Relaxed structures from a DFT study of Si on C's site at the Si core of the Frank partial of vacancy type in SiC (P63mc)

They can include metastable forms and reference structures, such as a clean host or a free molecule. Learned potentials proposed many of the starting structures, and made any amorphous part.

The defect in the dipole's cell (C359Si361, charge +2), relaxed in r2SCAN:
720
Lattice="15.9459 -19.0004 0.0069 16.0182 19.0004 0.1043 0 0 12.3107" pbc="T T T"
Si 19.471 -8.439 0.047
C 14.196 -6.485 0.049
C 21.25 -9.001 0.051
C 19.479 -6.549 0.068
Si 15.981 -5.93 0.065
Si 21.232 -5.878 0.07
C 16.032 -4.059 0.099
C 21.247 -4.006 0.087
C 10.712 -3.704 0.066
Si 17.793 -3.443 0.102
Si 12.551 -3.335 0.1
C 17.877 -1.565 0.138
Si 21.336 -0.947 0.123
C 8.991 2.859 0.119
C 19.481 3.428 0.139
Si 21.223 4.027 0.101
Si 16.027 4.055 0.145
C 10.689 5.595 0.115
Si 7.117 5.739 0.066
C 16.011 5.925 0.119
C 21.268 5.868 0.101
Si 12.456 6.363 0.116
Si 17.765 6.575 0.109
C 7.124 7.646 0.064
C 12.468 8.24 0.096
C 17.77 8.462 0.089
Si 10.658 8.662 0.086
Si 15.991 9.07 0.089
C 10.66 10.543 0.066
C 12.697 -1.511 0.18
Si 10.984 -0.872 0.231
Si 16.131 -0.939 0.151
C 16.13 0.928 0.182
C 21.21 0.899 0.223
Si 14.388 1.547 0.201
Si 19.467 1.563 0.174
C 14.295 3.405 0.158
Si 10.734 3.738 0.152
C 11.049 0.915 0.29
Si 9.227 1.021 0.397
Si 6.361 0.232 1.224
C 4.498 -0.356 1.349
C 8 -3.313 1.407
C 2.63 -2.902 1.45
Si 4.461 -2.303 1.421
Si 0.823 0.324 1.447
C 24.893 0.567 1.446
C 16.788 -16.748 1.476
C 18.618 -14.198 1.522
C 13.224 -14.025 1.508
Si 15.034 -13.477 1.517
Si 20.408 -13.519 1.549
C 15.038 -11.564 1.545
C 9.721 -11.09 1.521
Si 13.284 -10.813 1.538
C 7.943 -8.377 1.503
Si 11.514 -8.138 1.54
C 6.165 -5.668 1.478
Si 7.971 -5.216 1.463
C 6.351 2.284 1.48
Si 2.673 2.882 1.473
C 20.4 -11.59 1.575
Si 18.608 -10.995 1.563
C 18.597 -9.096 1.581
C 13.264 -8.925 1.556
C 23.92 -8.763 1.603
Si 16.829 -8.456 1.576
Si 22.116 -8.316 1.595
C 16.844 -6.567 1.601
C 22.115 -6.443 1.608
C 11.52 -6.26 1.556
Si 18.608 -5.943 1.61
Si 13.34 -5.829 1.59
Si 23.863 -5.727 1.599
C 18.646 -4.065 1.636
C 13.4 -3.981 1.634
C 23.839 -3.894 1.597
Si 15.183 -3.419 1.644
Si 20.394 -3.419 1.636
Si 9.819 -3.009 1.608
Si 25.501 -2.999 1.585
C 29.13 -3.021 1.605
Si 24.166 -1.141 1.559
C 30.939 -0.306 1.576
C 27.321 2.606 1.613
Si 29.197 3.049 1.592
Si 8.04 3.302 1.632
Si 23.873 3.795 1.57
C 8.028 5.211 1.618
C 23.919 5.636 1.6
Si 25.741 6.022 1.605
Si 9.775 6.085 1.645
Si 20.406 6.524 1.639
C 9.794 7.969 1.628
Si 7.979 8.359 1.607
C 15.125 8.413 1.633
C 20.416 8.398 1.621
Si 23.99 8.74 1.611
Si 13.329 8.923 1.631
Si 18.652 9.082 1.624
C 13.323 10.82 1.612
C 18.642 10.977 1.607
Si 11.513 11.264 1.608
Si 22.201 11.426 1.603
Si 16.858 11.626 1.606
C 11.499 13.173 1.597
C 16.843 13.549 1.588
Si 13.234 14.021 1.607
Si 18.64 14.173 1.58
Si 14.983 16.735 1.565
C 15.282 -1.555 1.689
C 20.493 -1.547 1.672
Si 13.552 -0.918 1.718
Si 18.727 -0.947 1.682
Si 27.069 0.701 1.723
C 18.7 0.927 1.733
Si 16.948 1.563 1.723
Si 21.84 1.604 1.739
C 11.682 3.316 1.703
C 16.897 3.437 1.688
C 22.073 3.368 1.661
Si 13.409 3.984 1.692
Si 18.631 4.068 1.678
C 13.372 5.833 1.66
C 18.64 5.935 1.652
Si 15.123 6.53 1.654
C 9.954 -1.18 1.799
C 13.574 0.923 1.75
Si 11.831 1.502 1.804
C 8.769 -0.07 2.044
C 7.287 -0.558 2.612
Si 7.183 -2.506 2.901
Si 3.579 0.307 2.925
C 14.039 -16.681 3.016
Si 15.883 -16.089 3.02
Si 8.846 -7.837 3.041
C 8.833 -5.942 3.019
Si 5.314 -4.941 3.009
C 5.347 -3 2.97
C 1.736 -0.325 2.969
C 3.59 2.238 3.003
Si 5.408 2.907 3.028
C 15.911 -14.167 3.051
Si 17.715 -13.552 3.065
Si 12.381 -13.281 3.054
C 17.715 -11.635 3.094
C 12.376 -11.375 3.073
Si 15.942 -10.965 3.089
Si 21.263 -10.891 3.122
Si 10.632 -10.554 3.063
C 15.934 -9.071 3.109
C 21.25 -9.001 3.129
C 10.598 -8.669 3.071
Si 14.178 -8.362 3.101
Si 19.472 -8.439 3.126
Si 24.796 -8.058 3.14
C 14.197 -6.485 3.126
C 19.48 -6.549 3.146
C 24.797 -6.182 3.137
Si 15.982 -5.93 3.143
Si 10.662 -5.565 3.094
Si 26.522 -5.299 3.134
C 10.712 -3.704 3.143
C 26.49 -3.356 3.125
Si 22.991 -3.347 3.146
Si 28.158 -2.375 3.112
C 23.159 -1.449 3.132
C 28.055 -0.243 3.119
Si 29.984 0.371 3.092
Si 24.705 1.316 3.077
C 24.656 3.104 3.139
C 5.382 4.869 3.081
Si 7.117 5.739 3.145
Si 23.07 6.348 3.147
C 7.124 7.646 3.143
C 23.074 8.214 3.148
C 10.66 10.545 3.147
C 21.304 10.854 3.144
C 15.979 10.97 3.149
Si 19.537 11.591 3.142
C 14.159 13.459 3.142
C 19.529 13.509 3.122
Si 15.934 14.175 3.127
C 15.907 16.11 3.107
Si 17.735 16.749 3.093
Si 21.233 -5.878 3.15
C 16.033 -4.059 3.177
C 21.252 -4.006 3.168
Si 17.793 -3.443 3.181
Si 12.55 -3.335 3.177
C 17.878 -1.566 3.217
Si 21.376 -0.95 3.209
Si 16.132 -0.94 3.23
C 8.991 2.859 3.197
C 14.297 3.405 3.235
C 19.497 3.427 3.221
Si 26.555 3.392 3.163
Si 10.734 3.738 3.23
Si 21.239 4.018 3.237
Si 16.028 4.056 3.224
C 26.58 5.278 3.158
C 10.688 5.596 3.193
C 16.011 5.926 3.196
C 21.275 5.861 3.178
Si 12.455 6.364 3.194
Si 17.765 6.575 3.189
C 12.467 8.241 3.174
C 17.769 8.462 3.167
Si 10.657 8.664 3.166
Si 21.318 8.969 3.156
Si 15.991 9.07 3.167
Si 14.179 11.526 3.151
C 12.696 -1.511 3.258
Si 10.983 -0.872 3.309
C 16.132 0.926 3.261
C 21.381 0.908 3.323
Si 14.39 1.547 3.28
Si 19.532 1.568 3.274
C 11.048 0.915 3.368
Si 9.227 1.021 3.475
Si 6.361 0.232 4.303
C 4.5 -0.356 4.429
Si 7.971 -5.216 4.54
C 8 -3.313 4.484
C 2.63 -2.902 4.528
Si 4.461 -2.303 4.499
Si 0.801 0.325 4.512
C 25.342 0.421 4.534
C 16.782 -16.751 4.553
C 18.616 -14.2 4.6
C 13.229 -14.027 4.585
Si 15.034 -13.48 4.595
Si 20.406 -13.52 4.626
C 15.038 -11.565 4.622
C 9.724 -11.078 4.602
Si 18.607 -10.997 4.64
Si 13.285 -10.813 4.617
C 13.264 -8.925 4.632
C 7.943 -8.374 4.58
Si 11.514 -8.137 4.616
C 11.52 -6.259 4.633
C 6.165 -5.667 4.555
Si 24.243 -1.139 4.638
C 30.896 -0.306 4.63
Si 27.26 0.527 4.648
C 6.351 2.283 4.558
Si 2.669 2.879 4.55
Si 14.978 16.75 4.641
C 20.398 -11.591 4.652
C 18.597 -9.097 4.658
C 23.923 -8.756 4.679
Si 16.829 -8.456 4.654
Si 22.117 -8.315 4.673
C 16.845 -6.566 4.679
C 22.118 -6.444 4.686
Si 18.61 -5.941 4.688
Si 13.34 -5.829 4.667
Si 23.867 -5.731 4.681
C 18.649 -4.063 4.714
C 13.4 -3.981 4.712
C 23.85 -3.907 4.681
Si 15.183 -3.42 4.721
Si 20.397 -3.411 4.713
Si 9.819 -3.009 4.685
Si 25.507 -3.006 4.674
C 29.113 -2.943 4.655
C 20.502 -1.539 4.744
C 27.367 2.538 4.666
Si 29.199 3.042 4.67
Si 8.04 3.302 4.71
Si 23.862 3.84 4.7
C 8.028 5.211 4.696
C 23.925 5.67 4.68
C 13.372 5.833 4.737
C 18.64 5.933 4.729
Si 25.745 6.038 4.699
Si 9.775 6.086 4.723
Si 15.122 6.531 4.732
Si 20.407 6.523 4.72
C 9.794 7.969 4.706
Si 7.979 8.363 4.684
C 15.123 8.415 4.71
C 20.416 8.398 4.697
Si 23.99 8.744 4.69
Si 13.326 8.927 4.709
Si 18.652 9.082 4.701
C 13.318 10.825 4.69
C 18.642 10.977 4.685
Si 11.51 11.279 4.682
Si 22.201 11.427 4.68
Si 16.858 11.629 4.684
C 11.496 13.2 4.67
C 16.845 13.551 4.667
Si 13.221 14.066 4.666
Si 18.641 14.174 4.658
C 15.282 -1.555 4.766
Si 13.552 -0.918 4.795
Si 18.738 -0.948 4.757
C 13.575 0.923 4.827
C 18.73 0.923 4.802
Si 16.967 1.563 4.791
C 11.682 3.315 4.78
C 16.9 3.436 4.763
C 22.088 3.373 4.764
Si 13.41 3.984 4.769
Si 18.634 4.064 4.763
C 9.954 -1.18 4.877
Si 11.832 1.502 4.881
Si 22.205 1.536 4.944
C 8.769 -0.07 5.122
C 7.288 -0.558 5.689
C 5.348 -3 6.048
Si 7.184 -2.506 5.979
C 1.721 -0.325 6.04
Si 3.572 0.306 5.999
Si 24.5 1.281 5.97
C 14.042 -16.687 6.095
Si 15.879 -16.093 6.1
C 15.911 -14.169 6.129
Si 17.714 -13.554 6.143
Si 12.381 -13.282 6.13
Si 10.636 -10.548 6.142
C 10.6 -8.664 6.15
Si 8.846 -7.835 6.119
C 8.833 -5.941 6.097
Si 5.314 -4.941 6.087
C 3.587 2.237 6.081
Si 5.407 2.907 6.106
C 17.714 -11.636 6.172
C 12.379 -11.373 6.151
Si 15.942 -10.965 6.166
Si 21.262 -10.891 6.199
C 15.934 -9.071 6.186
C 21.25 -9.001 6.206
Si 14.178 -8.361 6.179
Si 19.472 -8.438 6.203
Si 24.798 -8.057 6.22
C 14.196 -6.485 6.204
C 19.481 -6.548 6.223
C 24.802 -6.183 6.218
Si 15.982 -5.93 6.221
Si 21.235 -5.874 6.227
Si 10.662 -5.565 6.172
Si 26.524 -5.289 6.217
C 21.255 -4.001 6.244
C 10.712 -3.704 6.221
Si 22.995 -3.331 6.216
C 26.499 -3.349 6.212
Si 28.168 -2.352 6.193
C 23.167 -1.421 6.194
C 28.09 -0.271 6.154
Si 29.982 0.357 6.175
C 24.694 3.105 6.191
Si 26.546 3.35 6.211
C 5.381 4.868 6.158
C 26.594 5.266 6.222
Si 7.116 5.739 6.222
Si 23.062 6.359 6.225
C 7.124 7.647 6.22
C 23.071 8.223 6.226
C 17.768 8.464 6.243
Si 10.657 8.667 6.242
Si 21.316 8.972 6.233
Si 15.989 9.074 6.244
C 10.662 10.55 6.222
C 21.303 10.856 6.221
C 15.974 10.976 6.226
Si 14.174 11.538 6.222
Si 19.537 11.592 6.22
C 14.149 13.483 6.206
C 19.53 13.509 6.2
Si 15.931 14.182 6.201
C 15.903 16.115 6.182
Si 17.731 16.75 6.168
C 16.033 -4.059 6.254
Si 17.794 -3.441 6.258
Si 12.55 -3.335 6.255
C 17.881 -1.564 6.29
C 12.695 -1.511 6.335
Si 16.136 -0.939 6.304
Si 21.368 -0.918 6.293
C 16.142 0.927 6.33
C 8.991 2.859 6.274
C 14.297 3.405 6.311
C 19.489 3.425 6.299
Si 10.734 3.738 6.307
Si 21.233 4.011 6.298
Si 16.029 4.055 6.3
C 10.688 5.595 6.269
C 16.011 5.925 6.272
C 21.269 5.865 6.257
Si 12.455 6.364 6.271
Si 17.764 6.575 6.265
C 12.466 8.24 6.251
Si 10.983 -0.872 6.386
C 11.048 0.915 6.445
C 21.291 0.919 6.421
Si 14.396 1.547 6.352
Si 19.55 1.558 6.359
Si 9.227 1.021 6.552
Si 6.361 0.232 7.379
C 4.498 -0.356 7.503
C 25.262 0.461 7.527
C 16.782 -16.752 7.632
C 6.165 -5.667 7.633
Si 7.971 -5.216 7.618
C 8 -3.313 7.562
C 2.63 -2.902 7.604
Si 4.46 -2.303 7.576
Si 0.798 0.324 7.59
Si 27.202 0.538 7.634
C 6.351 2.283 7.635
Si 2.668 2.879 7.629
C 18.615 -14.2 7.678
C 13.229 -14.028 7.662
Si 15.032 -13.481 7.673
Si 20.406 -13.521 7.704
C 15.039 -11.565 7.699
C 20.398 -11.591 7.729
C 9.725 -11.077 7.674
Si 18.606 -10.997 7.717
Si 13.286 -10.812 7.694
C 18.596 -9.097 7.735
C 13.265 -8.923 7.71
Si 16.829 -8.456 7.731
C 7.944 -8.373 7.658
Si 22.117 -8.315 7.75
Si 11.515 -8.136 7.695
C 11.521 -6.258 7.712
Si 13.34 -5.829 7.745
C 29.113 -2.944 7.734
Si 24.237 -1.116 7.707
C 30.899 -0.307 7.711
C 27.36 2.538 7.727
Si 29.189 3.039 7.741
Si 23.862 3.833 7.738
C 23.924 5.671 7.745
C 11.498 13.199 7.748
C 16.844 13.552 7.741
Si 13.221 14.067 7.742
Si 18.641 14.174 7.734
Si 14.977 16.75 7.722
C 23.922 -8.757 7.756
C 16.844 -6.567 7.756
C 22.118 -6.443 7.762
Si 18.609 -5.94 7.765
Si 23.866 -5.726 7.755
C 18.648 -4.064 7.79
C 13.4 -3.981 7.789
C 23.847 -3.901 7.753
Si 15.183 -3.419 7.798
Si 20.396 -3.41 7.789
Si 9.819 -3.009 7.763
Si 25.502 -2.994 7.753
C 15.282 -1.555 7.841
C 20.497 -1.543 7.822
Si 18.734 -0.941 7.833
Si 8.04 3.302 7.787
C 16.895 3.436 7.841
C 22.08 3.377 7.831
Si 13.409 3.984 7.845
Si 18.631 4.062 7.834
C 8.028 5.211 7.773
C 13.372 5.833 7.814
C 18.638 5.934 7.806
Si 25.745 6.036 7.759
Si 9.775 6.086 7.8
Si 15.122 6.531 7.808
Si 20.405 6.525 7.793
C 9.794 7.969 7.782
Si 7.979 8.363 7.76
C 15.123 8.415 7.787
C 20.414 8.401 7.775
Si 23.99 8.745 7.766
Si 13.326 8.926 7.784
Si 18.651 9.083 7.778
C 13.318 10.825 7.762
C 18.641 10.978 7.762
Si 11.511 11.279 7.758
Si 22.201 11.427 7.758
Si 16.858 11.629 7.76
Si 13.552 -0.918 7.87
C 13.575 0.923 7.9
C 18.705 0.927 7.881
Si 16.961 1.562 7.871
C 11.682 3.315 7.857
C 9.954 -1.18 7.955
Si 11.832 1.502 7.957
Si 22.158 1.533 8.003
C 8.769 -0.07 8.2
C 7.286 -0.558 8.767
Si 24.426 1.31 8.954
C 5.347 -3 9.125
Si 7.183 -2.506 9.056
C 1.733 -0.325 9.112
Si 3.577 0.306 9.074
C 14.036 -16.684 9.171
Si 15.877 -16.092 9.177
C 15.91 -14.168 9.207
Si 17.714 -13.554 9.22
Si 12.38 -13.279 9.203
C 17.714 -11.635 9.25
C 12.38 -11.371 9.228
Si 15.942 -10.965 9.243
Si 10.636 -10.551 9.217
C 10.599 -8.666 9.228
Si 8.846 -7.836 9.197
C 8.833 -5.942 9.175
Si 5.313 -4.941 9.165
C 28.047 -0.248 9.163
Si 29.962 0.366 9.241
C 3.589 2.238 9.158
Si 5.407 2.907 9.183
C 24.681 3.12 9.244
C 5.382 4.868 9.235
Si 17.733 16.749 9.245
Si 21.263 -10.891 9.276
C 15.934 -9.071 9.263
C 21.25 -9.001 9.283
Si 14.178 -8.361 9.256
Si 19.471 -8.439 9.28
Si 24.797 -8.059 9.296
C 14.196 -6.485 9.282
C 19.479 -6.549 9.3
C 24.798 -6.183 9.294
Si 15.981 -5.93 9.298
Si 21.233 -5.876 9.302
Si 10.662 -5.565 9.251
Si 26.522 -5.297 9.295
C 16.031 -4.059 9.331
C 21.251 -4.006 9.319
C 10.712 -3.704 9.299
Si 17.792 -3.442 9.333
C 26.49 -3.357 9.292
Si 12.551 -3.335 9.332
Si 22.987 -3.334 9.287
Si 28.154 -2.363 9.267
C 23.153 -1.437 9.265
Si 26.527 3.382 9.253
C 26.59 5.283 9.287
C 10.689 5.595 9.347
Si 7.117 5.739 9.299
C 21.268 5.867 9.332
Si 12.456 6.363 9.349
Si 23.065 6.355 9.294
Si 17.764 6.575 9.341
C 7.124 7.645 9.296
C 12.467 8.24 9.328
C 23.072 8.221 9.302
C 17.769 8.463 9.321
Si 10.657 8.663 9.318
Si 21.317 8.972 9.31
Si 15.991 9.071 9.322
C 10.661 10.544 9.296
C 21.303 10.856 9.299
C 15.978 10.97 9.302
Si 14.179 11.527 9.294
Si 19.537 11.592 9.297
C 14.158 13.46 9.27
C 19.529 13.51 9.277
Si 15.933 14.176 9.276
C 15.905 16.11 9.259
C 17.874 -1.567 9.365
C 12.697 -1.511 9.412
Si 16.131 -0.939 9.38
Si 21.36 -0.922 9.367
C 16.126 0.927 9.407
Si 14.387 1.547 9.429
Si 19.533 1.557 9.428
C 8.991 2.859 9.351
C 14.294 3.405 9.389
C 19.486 3.426 9.375
Si 10.735 3.738 9.384
Si 21.231 4.014 9.358
Si 16.025 4.056 9.375
C 16.009 5.926 9.35
Si 10.984 -0.872 9.464
C 11.05 0.915 9.522
C 21.276 0.917 9.505
Si 9.228 1.021 9.629
Si 6.361 0.232 10.457
C 25.132 0.508 10.544
Si 27.028 0.664 10.534
C 8 -3.313 10.64
C 4.498 -0.356 10.581
C 16.786 -16.749 10.708
C 13.226 -14.026 10.739
Si 15.032 -13.478 10.749
C 7.943 -8.376 10.736
C 6.165 -5.668 10.711
Si 7.971 -5.216 10.696
C 2.629 -2.902 10.682
Si 4.46 -2.303 10.654
Si 0.816 0.324 10.656
C 6.351 2.283 10.713
Si 2.671 2.881 10.705
C 18.617 -14.198 10.755
Si 20.407 -13.52 10.781
C 15.038 -11.563 10.777
C 20.399 -11.59 10.807
C 9.726 -11.082 10.753
Si 18.608 -10.996 10.794
Si 13.285 -10.812 10.771
C 18.597 -9.096 10.812
C 13.264 -8.924 10.789
C 23.92 -8.763 10.832
Si 16.829 -8.457 10.809
Si 22.116 -8.316 10.827
Si 11.514 -8.138 10.773
C 16.843 -6.567 10.834
C 22.115 -6.444 10.839
C 11.52 -6.259 10.79
Si 18.607 -5.942 10.842
Si 13.34 -5.829 10.823
Si 23.862 -5.729 10.832
C 23.84 -3.901 10.828
Si 9.819 -3.009 10.841
Si 25.5 -3.006 10.836
C 29.126 -3.015 10.787
Si 24.218 -1.12 10.77
C 30.925 -0.307 10.767
C 27.333 2.589 10.774
Si 29.185 3.043 10.81
Si 23.863 3.834 10.798
C 23.923 5.669 10.822
Si 25.747 6.031 10.834
Si 7.979 8.359 10.837
Si 23.991 8.74 10.843
C 13.323 10.82 10.84
C 18.642 10.977 10.84
Si 11.512 11.265 10.832
Si 22.201 11.426 10.836
Si 16.858 11.627 10.838
C 11.499 13.174 10.82
C 16.842 13.549 10.819
Si 13.232 14.025 10.801
Si 18.64 14.174 10.812
Si 14.978 16.736 10.799
C 18.644 -4.066 10.867
C 13.4 -3.981 10.867
Si 15.183 -3.419 10.876
Si 20.39 -3.417 10.862
C 15.283 -1.554 10.921
C 20.482 -1.551 10.893
Si 13.552 -0.917 10.95
Si 18.721 -0.947 10.906
C 18.678 0.922 10.946
Si 16.94 1.563 10.943
Si 8.04 3.302 10.864
C 11.682 3.316 10.935
C 16.891 3.437 10.918
C 22.076 3.383 10.901
Si 13.409 3.984 10.924
Si 18.625 4.066 10.903
C 8.028 5.211 10.85
C 13.372 5.833 10.892
C 18.637 5.936 10.883
Si 9.776 6.085 10.878
Si 15.123 6.53 10.886
Si 20.405 6.527 10.866
C 9.794 7.968 10.86
C 15.125 8.413 10.865
C 20.416 8.401 10.853
Si 13.329 8.923 10.863
Si 18.651 9.083 10.856
C 9.954 -1.179 11.032
C 13.574 0.924 10.981
Si 11.831 1.502 11.036
Si 22.131 1.545 11.069
C 8.77 -0.07 11.277
C 7.287 -0.558 11.844
Si 24.37 1.325 12.038
Si 7.183 -2.506 12.134
Si 5.314 -4.942 12.242
C 5.347 -3 12.203
C 1.727 -0.324 12.195
Si 3.576 0.307 12.154
C 3.589 2.238 12.236
C 14.061 -16.646 12.25
Si 15.894 -16.068 12.254
C 15.919 -14.154 12.285
Si 17.719 -13.546 12.298
Si 12.378 -13.282 12.28
C 17.717 -11.631 12.327
C 12.378 -11.374 12.306
Si 15.943 -10.965 12.321
Si 10.634 -10.555 12.296
C 15.934 -9.071 12.342
C 10.598 -8.669 12.306
Si 14.178 -8.361 12.334
Si 8.846 -7.838 12.275
C 8.833 -5.943 12.253
Si 10.662 -5.566 12.328
C 23.133 -1.429 12.337
Si 27.917 -0.365 12.289
Si 30.118 0.419 12.335
Si 5.408 2.907 12.261
C 24.678 3.116 12.319
Si 26.519 3.362 12.338
C 5.382 4.869 12.313
C 15.906 16.108 12.338
Si 17.734 16.749 12.324
Si 21.263 -10.891 12.354
Si 24.79 -8.071 12.374
C 24.785 -6.205 12.372
Si 26.503 -5.358 12.371
C 26.455 -3.473 12.367
Si 22.981 -3.336 12.362
Si 28.149 -2.637 12.355
C 26.59 5.267 12.374
Si 23.069 6.345 12.374
C 23.074 8.213 12.383
Si 21.318 8.968 12.389
C 21.303 10.853 12.377
C 15.978 10.97 12.381
Si 14.178 11.526 12.377
Si 19.537 11.591 12.375
C 14.152 13.464 12.361
C 19.529 13.509 12.355
Si 15.931 14.174 12.356
